Calculated properties

We ran r2SCAN on r2SCAN+rVV10 geometries on a surface Ni atom (bonded to 6 Al and 4 Ni, and to C of the adsorbate; level with the adsorbate-free surface's top heavy atom) beside reacted Ni(CO)4 (split into C3NiO3 (on Al and Ni) and CO (on Ni)) on bare NiAl(110) (coverage 1.08 per nm²) (remark: other products may be lower) and found that its Ni Bader charge (ground state) is -1.27 e and its Bader atomic charge q(Ni) in the core-hole final state, hole charge counted is -0.58 e.